Na2SnGeI3Br3 [R3] by r²SCAN+rVV10 → volume 34.0 Å³/atom
Bi$_3$Ni$_2$TaO$_9$ [P2$_1$/c] by r²SCAN+U → volume 12.5 Å³/atom
Lu$_3$Se$_4$ [C2/m] by r²SCAN+rVV10 → energy of formation -2.05 eV/atom
BaBi$_2$OF$_{10}$ [P$\bar{1}$] by r²SCAN+rVV10 → shear modulus 21 GPa, Young's modulus 54 GPa
KB$_3$Se$_5$ [P2$_1$] by r²SCAN+rVV10 → volume 23.8 Å³/atom
dysprosium oxymolybdate [P2/c] by r²SCAN → energy of formation -3.23 eV/atom
Sr3Al2O6 [R-3c] by HSE → net moment 0.00 μB/atom
PaBeCSb [P4/nmm] by HSE → computed band gap 0.34 eV
RbCuGeS$_3$ [P4cc], temperature: 300 by Boltzmann equation in r²SCAN → mean width of the phonons, as a share of their frequency, in r2SCAN at 300 K 3.3 %, share of the lattice thermal conductivity that is tunnelling between modes in r2SCAN at 300 K 37 %
BNH [Cm] by r²SCAN+rVV10 → bulk modulus 48 GPa
InAl$_2$Sb$_3$ [P$\bar{4}$m2] by HSE → computed least direct gap 1.47 eV, computed band gap with spin-orbit coupling 1.24 eV
NaC$_6$ [P2/m], spin-orbit: if heavy by r²SCAN with the coupling to phonons → Sommerfeld coefficient γ in r2SCAN, with any correction for spin-orbit coupling 8.28 mJ/(mol K²)
molybdenum tetraboride [R$\bar{3}$m] by r²SCAN+rVV10 → bulk modulus 289 GPa
Rb$_2$Zn$_2$As$_2$Br (112) surface [I4/mmm] by r²SCAN → ionization energy 3.63 eV
Al$_2$SbP [I$\bar{4}$2d] by HSE06+D3 → computed least direct gap 1.74 eV, computed band gap with spin-orbit coupling 1.64 eV, density 3.64 g/cm³, energy above competing phases 32 meV/atom
LiNiO2 [P21/c] by r²SCAN+U → net moment 0.25 μB/atom
Cu$_4$HfSe$_4$ [R3m] by r²SCANh → net moment 0.00 μB/atom
Ba$_3$Cu$_2$Sn$_2$Se$_8$ [Fdd2], temperature: 300 by Boltzmann equation in r²SCAN → mean width of the phonons, as a share of their frequency, in r2SCAN at 300 K 12.1 %
Li2C2 [Immm] by r²SCAN+rVV10 → net moment 0.00 μB/atom
Y2ScN2Cl [P63/mmc] by r²SCAN → volume 15.8 Å³/atom
Tb$_2$Fe$_3$Al (10$\bar{1}$1) surface [P6$_3$/mmc] by r²SCAN → surface energy 1.53 J/m2
SiOF$_6$ [Cm] by r²SCAN+rVV10 → energy of formation -2.13 eV/atom
LaTiN$_2$ [Pmmn] by r²SCAN → lowest plasma frequency of any direction 3.07 eV, highest plasma frequency of any direction 3.90 eV, plasma frequency along a 3.90 eV, plasma frequency along b 3.77 eV, plasma frequency along c 3.07 eV, root-mean-square Fermi velocity 4.21 10⁵ m/s
Ho$_2$Ni$_3$Si$_5$ [Ibam] by r²SCAN → width of the hyperbolic range of photon energy 0.00 eV, chroma C* 0.0, lightness L* 75, redness a* 0.00, yellowness b* 0.0, least plasma energy over polarisations 2.71 eV